Calculations on PtRh₆Ru₂ in C2/m with DFT-r2SCAN yield a 4d orbital population per Ru atom (occupied states) of 7.1, an occupied Ru 4d band center relative to the Fermi level of -3.02 eV, a 4d orbital population per Rh atom (occupied states) of 8.1, an occupied Rh 4d band center relative to the Fermi level of -3.19 eV, a 5d orbital population per Pt atom (occupied states) of 8.8 and an occupied Pt 5d band center relative to the Fermi level of -4.14 eV. With r²SCAN+U, we obtain for Ta₃VP₆O₂₄ in P1 a 5d orbital population per Ta atom (occupied states) of 2.3, an occupied Ta 5d band center relative to the valence band maximum of -6.70 eV, a 3d orbital population per V atom (occupied states) of 3.0, an occupied V 3d band center relative to the valence band maximum of -2.25 eV, a 3p orbital population per P atom (occupied states) of 1.0 and an occupied P 3p band center relative to the valence band maximum of -7.16 eV. With r²SCAN+rVV10, we obtain for SnBaCs₂O₄ in I4̄ a 5p orbital population per Cs atom (occupied states) of 5.9, an occupied Cs 5p band center relative to the valence band maximum of -7.23 eV, a 5p orbital population per Ba atom (occupied states) of 5.9, an occupied Ba 5p band center relative to the valence band maximum of -10.30 eV, a 5s orbital population per Sn atom (occupied states) of 0.7 and an occupied Sn 5s band center relative to the valence band maximum of -4.76 eV. Calculations on AuCuSr in P6̄m2 with DFT-r2SCAN yield a 3d orbital population per Cu atom (occupied states) of 9.9, an occupied Cu 3d band center relative to the Fermi level of -2.65 eV, a 5d orbital population per Au atom (occupied states) of 9.8 and an occupied Au 5d band center relative to the Fermi level of -4.92 eV. With DFT-r2SCAN, we obtain for InZn₃La₂ in Fmmm a 5s orbital population per In atom (occupied states) of 1.3, an occupied In 5s band center relative to the Fermi level of -5.50 eV, a 5p orbital population per In atom (occupied states) of 2.8 and an occupied In 5p band center relative to the Fermi level of -1.56 eV. Calculations on Cu₂O₃H₃Cl in P2₁/m with r²SCAN+U+rVV10 yield a 3p orbital population per Cl atom (occupied states) of 5.7 and an occupied Cl 3p band center relative to the valence band maximum of -1.69 eV. With r²SCAN+rVV10, we obtain for BiSc₃Sb₂ in C2/c a 3d orbital population per Sc atom (occupied states) of 1.8, an occupied Sc 3d band center relative to the Fermi level of -2.18 eV, a 6s orbital population per Bi atom (occupied states) of 1.7, an occupied Bi 6s band center relative to the Fermi level of -11.05 eV, a 6p orbital population per Bi atom (occupied states) of 4.0 and an occupied Bi 6p band center relative to the Fermi level of -2.43 eV. With DFT-r2SCAN, we obtain for GaPdSr₂N in P2₁/m a 2p orbital population per N atom (occupied states) of 4.6 and an occupied N 2p band center relative to the Fermi level of -2.71 eV. Calculations on BaIn4F12 in Im-3m with DFT-r2SCAN yield a 2p orbital population per F atom (occupied states) of 5.6 and an occupied F 2p band center relative to the Fermi level of -6.98 eV. With DFT-r2SCAN, we obtain for Sc4AsS3 in Cmmm a 3p orbital population per S atom (occupied states) of 4.8 and an occupied S 3p band center relative to the Fermi level of -5.58 eV. Calculations on MoZrCa₂O₆ in P1̄ with r²SCAN+U yield a 4d orbital population per Zr atom (occupied states) of 1.9, an occupied Zr 4d band center relative to the valence band maximum of -4.51 eV, a 4d orbital population per Mo atom (occupied states) of 3.7, an occupied Mo 4d band center relative to the valence band maximum of -3.86 eV, a 2p orbital population per O atom (occupied states) of 5.1 and an occupied O 2p band center relative to the valence band maximum of -3.54 eV. Calculations on ZrRh6Ga5 in Cmmm with DFT-r2SCAN yield a 4p orbital population per Ga atom (occupied states) of 2.1 and an occupied Ga 4p band center relative to the Fermi level of -4.48 eV.